Simulation summary

Task: estimate the LAK on r²SCAN geometries result for an In atom (bonded to 5 O; 3.67 Å from the defect) at an O vacancy (charge +2; the missing O was bonded to 1 In, 1 Ga and 1 Zn; nearest metals Ga at 2.3 Å, In at 2.5 Å, Zn at 2.7 Å, Ga at 2.7 Å and Ga at 3.2 Å) in InGaZnO$_{4}$ in the amorphous state (remark: such values missed their lab check, which had only other elements; a learned potential made the glass).
Answer: ¹¹⁵In quadrupolar coupling constant C_Q -119 MHz